germanium-doped R3m InGaZnO₄ with a dopant concentration of 3.1×10²¹ cm⁻³ (25% of the zinc sites) (crystal with Ga and Zn in separate layers, periodic array of neutral dopants, at the undoped r2SCAN lattice, site symmetry m, no spin-orbit coupling) was studied in LAK on r2SCAN geometries (remark: not checked against measurements; the host is distorted throughout the cell), where its theoretical HOMO–LUMO gap of the doped supercell over the sampled k-points equals 1.187 eV.
In-doped ZnSe (F-43m, 6.25% of Zn sites substituted, 1.4×10²¹ cm⁻³) (periodic array of neutral dopants, at the undoped r2SCAN lattice, no spin-orbit coupling) was studied in HSE06 on r2SCAN geometries (remark: not checked against measurements; a negative gap means that bands overlap; its carriers are neither clearly free nor bound), where its theoretical HOMO–LUMO gap of the doped supercell over the sampled k-points equals -0.272 eV.
Ge-doped Zn₂SnO₄ (P₄₁₂₂), 25% Ge_Sn, 3.1×10²¹ cm⁻³ (periodic array of neutral dopants, at the undoped r2SCAN lattice, no spin-orbit coupling) was studied in HSE06 on r2SCAN geometries (remark: not checked against measurements; other states lie between the host-like edges), where its theoretical HOMO–LUMO gap of the doped supercell over the sampled k-points equals 3.100 eV.
BAs (F-43m) with O on 1.56% of the As sites (5.7×10²⁰ cm⁻³) (periodic array of neutral dopants, at the undoped r2SCAN lattice, site symmetry mm2, no spin-orbit coupling) was studied in DFT-r2SCAN (remark: not checked against measurements; another form is close in energy, and other methods may prefer it), where its theoretical HOMO–LUMO gap of the doped supercell over the sampled k-points equals 0.289 eV.